DD-RSH-CAM predicts that As4 Mg2 Si1 Sn1 (space group I$\bar{4}$) has an energy at which optical absorption first reaches 10 per micrometre of 2.387 eV, a reflectance R at λ = 589 nm of 32.98 %, an index of refraction at 589 nm of 3.691, an Im(ñ) at 589 nm of 0.154, an index of refraction at 193 nm of 1.650 and an Im(ñ) at 193 nm of 2.406.

sX-LDA gives Bi2 Se3 (space group P$\bar{4}$2$_1$c) an energy at which optical absorption first reaches 10 per micrometre of 1.759 eV, a reflectance R at λ = 589 nm of 47.52 %, an index of refraction at 589 nm of 4.567, an Im(ñ) at 589 nm of 1.954, an index of refraction at 193 nm of 0.881 and an Im(ñ) at 193 nm of 1.554.